When NbMoSe3Te (P3m1) is calculated with PBE (remark: doubtful: it includes the strain energy of another functional's geometry), the formation energy from the elements is -0.61 eV atom⁻¹.
When MgSnO$_2$ (P4mm, No. 99) is calculated with PBEsol+D3, the formation energy from the elements is -1.84 eV atom⁻¹.
When ScPb$_2$TaSe$_6$ (Fm-3m, No. 225) is calculated with PBEsol, the formation energy from the elements is -0.56 eV atom⁻¹.
We ran r2SCAN on In$_4$P$_2$NSb (Cm, No. 8) and found that its formation energy from the elements is -0.14 eV atom⁻¹.
We ran PET-OMat-S (machine-learned potential) on Sn4SeSTe2 (P4/mmm) and found that its formation energy from the elements is -0.31 eV atom⁻¹.
We ran SevenNet-l3i5 (machine-learned potential) on BaCaRu2O6 (P4/mmm) and found that its formation energy from the elements is -1.68 eV atom⁻¹.
We ran SevenNet-0 (machine-learned potential) on AuBi$_3$ (Fm-3m, No. 225) and found that its formation energy from the elements is 0.15 eV atom⁻¹.
We ran PET-OMat-S (machine-learned potential) on Sn$_5$Ge$_7$ (P3, No. 143) and found that its formation energy from the elements is 0.05 eV atom⁻¹.